Calculated properties

Compound  Symmetry  Method  Net moment [μB per atom]
HgCd3GeTe6  #4  HSE06 hybrid DFT  0.0
Ir5Si3  #166  r2SCAN meta-GGA  0.0
Li3Pd4Be16Al  #121  r2SCAN meta-GGA  0.0
Cu2ZrTe2Se  #12  r2SCAN meta-GGA  0.0